Simulation summary

Compound; Space group; Functional; Result; expt.
NTa2Zn4; P2/m; r2SCAN; "mass density 10.68 g/cm3; energy above the convex hull of competing phases 92 meV atom⁻¹; E_coh per atom 4.18 eV per atom; electronic density of states at the Fermi level N(E_F) 0.34 per eV per atom"; -
Al2FeLu; Cmcm; PBEsol; "mass density 7.12 g/cm3; energy above the convex hull of competing phases 65 meV atom⁻¹; electronic density of states at the Fermi level N(E_F) 0.86 per eV per atom"; -
As5GaSn3; P1; r2SCAN+rVV10; "mass density 5.59 g/cm3; energy above the convex hull of competing phases 30 meV atom⁻¹; E_coh per atom 3.33 eV per atom"; -
boron trisulfide; Cc; r2SCAN; "mass density 1.00 g/cm3; energy above the convex hull of competing phases 39 meV atom⁻¹; E_coh per atom 4.71 eV per atom"; B2S3 (phase not stated): density = 1.93 g/cm³, cohesive energy = 4.4 eV per atom (heats of formation)